Calculated properties

Compound  Space group  Functional  Magnetic moment [μB/atom]
monoclinic LaBiSe₃  P2₁/m  r2SCAN+D4  0.00
tetragonal Na₉Ba₁₀AgTe₁₀F₁₀  P4̄  r2SCAN+rVV10  0.00
monoclinic NaOH·H₂O  P2₁/c  r2SCAN+rVV10  0.00
trigonal NiPd₃Te₄Se₄  P3m1  r2SCAN+rVV10  0.00